AgCdBr3 (P21/m) / HSE06 hybrid DFT / computed minimum direct energy gap: 2.78 eV / computed fundamental gap including spin–orbit effects: 2.65 eV
AcRh2O6 (P-31m) / r2SCAN meta-GGA / computed minimum direct energy gap: 0.21 eV / computed fundamental gap including spin–orbit effects: 0.13 eV
Ba3P3N7 (P2/c) / HSE06 hybrid DFT / computed minimum direct energy gap: 4.10 eV / computed fundamental gap including spin–orbit effects: 3.92 eV
Rb3PbMg2Cl9 (P-3m1) / HSE06 hybrid DFT / computed minimum direct energy gap: 5.34 eV / computed fundamental gap including spin–orbit effects: 4.30 eV / computed lowest direct bandgap including spin-orbit interaction: 4.71 eV
Li2Al2Si4O11(OH)2·H2O (P1) / HSE06 hybrid DFT / computed minimum direct energy gap: 6.12 eV / computed fundamental gap including spin–orbit effects: 6.12 eV
Ca4TbO(BO3)3 (terbium calcium oxyborate) (Cm) / HSE06 hybrid DFT (remark: 4f levels left out) / computed minimum direct energy gap: 6.21 eV
GaPaSnO6 (P-31c) / HSE06 hybrid DFT / computed minimum direct energy gap: 4.85 eV / computed fundamental gap including spin–orbit effects: 4.59 eV / computed lowest direct bandgap including spin-orbit interaction: 4.66 eV
ZnC2O4·2H2O (C2/c) / HSE06 hybrid DFT / computed minimum direct energy gap: 5.10 eV / computed fundamental gap including spin–orbit effects: 5.06 eV